First-principles data

DD-r2SCANH run on spinel Mg2O4Si finished: bandgap difference (lowest direct − fundamental, DD-r2SCANH) = 0.02 eV
DD-r2SCANH with spin-orbit coupling run on Bi3InS6 (P21/m) finished: bandgap difference (lowest direct − fundamental, DD-r2SCANH) = 0.08 eV
DD-r2SCANH with spin-orbit coupling run on Rb2S4SeThZn2 (Cmcm, No. 63) finished: bandgap difference (lowest direct − fundamental, DD-r2SCANH) = 0.04 eV
DD-r2SCANH with spin-orbit coupling run on CuO3ScZn (R3m, No. 160) finished: bandgap difference (lowest direct − fundamental, DD-r2SCANH) = 0.92 eV
DD-r2SCANH with spin-orbit coupling run on CuSe4Tl2V (C2, No. 5) finished: bandgap difference (lowest direct − fundamental, DD-r2SCANH) = 0.35 eV
DD-r2SCANH with spin-orbit coupling run on MgHg2ZnSe4 (I-4) finished: bandgap difference (lowest direct − fundamental, DD-r2SCANH) = 0.00 eV
DD-r2SCANH with spin-orbit coupling run on eulytite (Bi4O12Si3) finished: bandgap difference (lowest direct − fundamental, DD-r2SCANH) = 0.07 eV
DD-r2SCANH with spin-orbit coupling run on HgBe2Te3 (Cc) finished: bandgap difference (lowest direct − fundamental, DD-r2SCANH) = 0.21 eV